Calculated properties

Ba<sub>4</sub>SSe<sub>3</sub> (R-3m) by PBEsol → computed smallest direct gap 2.027 eV